Simulation summary

Crystal & Symmetry & Case & Method & Remark & Result \\
\hline
CH₃NH₂/CoSi(100) with mixed Co/Si termination & - & - & RPBE//rev-vdW-DF2 & the same calculation in rev-vdW-DF2 missed its lab check on binding energies & harmonic Gibbs free energy of adsorption at 10 Pa and 200 °C 0.46 eV; harmonic Gibbs free energy of adsorption at 10 Pa and 300 °C 0.71 eV; harmonic Gibbs free energy of adsorption at 10 Pa and 400 °C 0.95 eV \\
wurtzite AlN & - & Zn at an interstitial site (Znᵢ), each chemical potential set to the energy per atom of the pure element & HSE06 & a lower state may be missing; not checked against measurements & ΔH_f (E_F = E_VBM + E_g/2) 6.23 eV; q minimizing the formation energy E_f(q) at E_F = E_g/2 above the VBM 2 e; defect formation energy of the +2 charge state for E_F at the valence band edge 0.64 eV; defect formation energy of the 0 charge state for E_F at the valence band edge 8.60 eV; defect formation energy of the -1 charge state for E_F at the valence band edge 14.20 eV \\
TiAl & P4/mmm & C trapped at a vacancy of Ti, C next to 2 Al and 3 Ti & r2SCAN & run without spin, though r2SCAN would give the crystal moments; rough, from a coarse k-mesh & trace of the relaxation volume tensor 0.0 Å³ \\
O-vacancy defect near the interface of an amorphous Al₂O₃ film on amorphous In₃GaZn₂O₈ & - & 2.6 Å into the amorphous In3GaZn2O8 from interface 1, total charge 0, reaction: the O vacancy + H2 → 2 H on its cations & r2SCAN & one path at one site in one model; not checked against measurements & reverse barrier 0.91 eV \\